{"formula": "non-crystalline In–Ga–Zn oxide with [In]:[Ga]:[Zn] = 1:3:2", "case": "O atom (neighbours Ga at 1.80 Å (which has 4 O), Zn at 1.96 Å (4 O), Zn at 2.00 Å (4 O)), undefected host, quenched structure no. 4, broadening width 1 eV, energies corrected to reproduce the experimental peak in ZnO", "xc": "LAK with a full core hole on r²SCAN geometries", "remark": "such values missed their lab check; a learned potential made the glass", "onset energy of the oxygen K-edge NEXAFS spectrum at the 0.25 Mb level [eV]": 531.98, "center of gravity of the O K-edge absorption from 528 to 548 eV [eV]": 538.49, "O K-edge XAS peak position (1st of 4 peaks) [eV]": 535.3, "position of the 2nd of 4 oxygen K-edge absorption peaks [eV]": 539.4, "O K-edge absorption peak energy (3rd of 4 peaks) [eV]": 542.1, "O K-edge XANES peak energy (peak 4 of 4) [eV]": 544.7}
{"formula": "amorphous In-Ga oxide (In:Ga = 1:1)", "case": "hydroxyl's O at interstitial H (charge +1)", "xc": "LAK with a full core hole on r²SCAN geometries", "remark": "such values missed their lab check; a learned potential made the glass; some sites include a lasting rearrangement of the glass", "O K-edge XAS onset energy averaged over 16 sites (at a cross section of 0.25 Mb, broadened by 1 eV, aligned to the experimental ZnO peak) [eV]": 533.41, "O K-edge XANES onset energy (minimum across 16 sites, 0.25 Mb cross-section criterion, 1 eV broadening, energy scale aligned with the measured ZnO peak) [eV]": 532.60, "onset energy E_onset of the O K absorption edge at 0.25 Mb (largest of 16 site values, 1 eV broadening, calibrated against the measured ZnO peak) [eV]": 534.00, "O K-edge onset std. dev. (1σ, 16 sites) [eV]": 0.38, "O K-edge XAS onset energy averaged over the 3 sites coordinated by 2 In (at a cross section of 0.25 Mb, broadened by 1 eV, aligned to the experimental ZnO peak) [eV]": 532.96, "onset energy of oxygen K-shell absorption (0.25 Mb crossing, 1 eV spectral broadening, calibrated with the measured ZnO peak, average of the 5 atoms with bonds to 2 In and 1 Ga) [eV]": 533.73}
{"formula": "non-crystalline In-Zn oxide of metal composition In:Zn = 1:3", "case": "O atom (neighbours Zn at 1.98 Å (which has 4 O), In at 2.12 Å (5 O), In at 2.13 Å (5 O), In at 2.31 Å (6 O)), undefected host, quenched structure no. 2, broadening width 1 eV, energies corrected to reproduce the experimental peak in ZnO", "xc": "r²SCAN with half a core hole", "remark": "such values missed their lab check; a learned potential made the glass", "onset energy of the oxygen K-edge NEXAFS spectrum at the 0.25 Mb level [eV]": 531.37, "center of gravity of the O K-edge absorption from 528 to 548 eV [eV]": 538.78, "O K-edge XAS peak position (1st of 3 peaks) [eV]": 534.2, "position of the 2nd of 3 oxygen K-edge absorption peaks [eV]": 539.5, "O K-edge absorption peak energy (3rd of 3 peaks) [eV]": 545.6}
{"formula": "non-crystalline In–Ga–Zn oxide with [In]:[Ga]:[Zn] = 1:1:2", "case": "O atom (neighbours Ga at 1.91 Å (which has 5 O), Zn at 1.92 Å (4 O), In at 2.09 Å (6 O), Zn at 2.43 Å (5 O)), undefected host, quenched structure no. 3, broadening width 1 eV, energies corrected to reproduce the experimental peak in ZnO", "xc": "r²SCAN with a full core hole", "remark": "such values missed their lab check; a learned potential made the glass", "onset energy of the oxygen K-edge NEXAFS spectrum at the 0.25 Mb level [eV]": 532.01, "center of gravity of the O K-edge absorption from 528 to 548 eV [eV]": 538.69, "O K-edge XAS peak position (1st of 4 peaks) [eV]": 533.6, "position of the 2nd of 4 oxygen K-edge absorption peaks [eV]": 535.9, "O K-edge absorption peak energy (3rd of 4 peaks) [eV]": 539.1, "O K-edge XANES peak energy (peak 4 of 4) [eV]": 544.9}